DFT results

| Compound | Symmetry | Method | Volume [Å³/atom] |
|---|---|---|---|
| Cu4RbS3 | P4/mmm, tetragonal | r²SCAN | 18 |